Computed values

MoH2(cyclo[CCHCHCHCH])Cp adsorbed on Mo(110) by rev-vdW-DF2 → shortest bond from adsorbate Mo to surface Mo 2.59 Å, shortest bond from adsorbate C to surface Mo 2.29 Å, shortest bond from adsorbate H to surface Mo 1.94 Å, longest Mo-C bond length within the adsorbate 2.37 Å, longest C-C bond length within the adsorbate 1.49 Å, longest Mo-H bond length within the adsorbate 1.92 Å